{"formula": "LiRhTe2", "sg": "P-3m1", "xc": "r2SCAN+rVV10", "volume per atom [Å^3/atom]": 21.4}
{"formula": "TiH", "sg": "Fm-3m", "xc": "r²SCAN", "enthalpy of formation [eV/atom]": -0.36}